{"formula": "Fe2Ni2PdPt", "sg": "P4/mmm", "xc": "HSE12s", "remark": "doubtful: the run may have ended in a false, metastable or unconverged electronic or spin state", "net spin moment [Bohr magnetons per atom]": 1.53}
{"formula": "Au5Sc", "case": "film, in (010) orientation,, ≈8 Å thick, Au → Ni substitution at the outermost Au sites", "xc": "r²SCAN", "net spin moment [Bohr magnetons per atom]": 0.21}
{"formula": "Ga12Mn", "sg": "Im-3", "case": "(001) slab, slab thickness = 7.5 Å", "xc": "HSE12s", "net spin moment [Bohr magnetons per atom]": 0.26}
{"formula": "Mg2NiO4Zn", "sg": "Pm", "xc": "PBEsol+SOC", "net spin moment [Bohr magnetons per atom]": 0.25}
{"formula": "Cl6CsMnV", "sg": "P312", "case": "(11-20) slab, slab thickness = 9.5 Å", "xc": "r²SCAN+rVV10", "net spin moment [Bohr magnetons per atom]": 0.78}
{"formula": "Fe9HfZr2", "sg": "R-3m", "xc": "GGA-PBEsol", "net spin moment [Bohr magnetons per atom]": 1.03}
{"formula": "CCr2Ge2La", "sg": "P4/mmm", "xc": "HSE", "remark": "doubtful", "net spin moment [Bohr magnetons per atom]": 0.67}
{"formula": "full-Heusler NiRh2Sn", "xc": "GGA-PBEsol", "net spin moment [Bohr magnetons per atom]": 0.25, "experiment": "saturation moment per atom 0.15 μB (L2_1 Heusler, 4.2 K, in 66 kOe field)"}
{"formula": "CoCu2Al3", "sg": "P3m1", "case": "(11-20) surface, 4.1 Å film", "xc": "r²SCAN", "remark": "doubtful", "net spin moment [Bohr magnetons per atom]": 0.28}
{"formula": "Pt4CoNiCu8", "sg": "P2/m", "xc": "r²SCAN", "net spin moment [Bohr magnetons per atom]": 0.17}
{"formula": "CoCuPt", "sg": "I4mm", "case": "(100) slab, slab thickness = 6.7 Å", "xc": "HSE", "net spin moment [Bohr magnetons per atom]": 0.85}
{"formula": "NpAsS", "sg": "P4/nmm", "case": "(100) surface, 5.7 Å film", "xc": "optB86b-vdW+SOC", "net spin moment [Bohr magnetons per atom]": 1.03}